DFT (PBEsol) gives ZnCd3STe3 (P3m1) a ΔE_f of -0.37 eV atom⁻¹.